{"formula": "SiBiTe3", "case": "neutral Si-on-Bi antisite in a sheet, 30-atom cell, from the pure elements", "xc": "hybrid DFT (HSE06)", "remark": "doubtful: it includes the strain energy of another functional's geometry", "formation enthalpy [eV]": 1.62}